Simulation summary

| Compound | Symmetry | Case | Functional | Result | experiment |
|---|---|---|---|---|---|
| Ce2ZrO6 | P-3m1 | - | DFT (PBE) | minimum optical phonon frequency ω_min at the Γ point (imaginary modes negative) 44.33 1/cm; ε∞ (isotropic average) 7.370; n∞ (orientational average) 2.715 | - |
| VMn3O8 | Pmmm | +0.5% biaxial strain in the (010) plane | DFT (PBE) | net magnetization 0.31 μB/atom | - |
| Co1 Mn2 Ni1 Sb2 | R3m, #160 | +0.8% (112̄0) biaxial strain | MACE-MPA-0 (machine-learned potential) | ΔE vs. the undeformed cell 1.423 meV/atom; average of the two in-plane principal stresses (tension taken as positive) 1.640 GPa | - |
| zinc tin trioxide (ZnSnO₃) | P2/c, #13 | -1% (001) biaxial strain | DFT (PBE) | distance from Zn to its farthest first-shell neighbor 2.437 Å; strain along the (001) plane normal 0.815 % | - |
| BST 50/50 (BaSrTi₂O₆) | Cm, #8 | -1% (001) biaxial strain | DFT (PBEsol) | V/N 12.2 Å^3/atom | - |
| manganese disulphide (MnS₂) | Fd3̄m, #227 | uniaxial strain ∥ [111]: -0.75% | DFT (PBE) | D(E) averaged from about 0.4 eV below to about 0.4 eV above EF 0.356 states/eV per atom; spin polarisation near the Fermi level -12.25 %; maximum spin magnetic moment on a single atom 2.752 μ_B | unstrained MnS2 (pyrite, Pa-3): ordered moment = 5 μB (for Mn) |
| AgCuSn2 | P-6m2 | - | DFT (PBEsol) | D(E) averaged from about 0.2 eV below to about 0.2 eV above EF 0.354 states/eV per atom | - |
| Mo1 S4 Sn1 | Imma, #74 | under 1 GPa pressure | DFT (PBEsol) | D(E) averaged from about 0.4 eV below to about 0.4 eV above EF 0.488 states/eV per atom | - |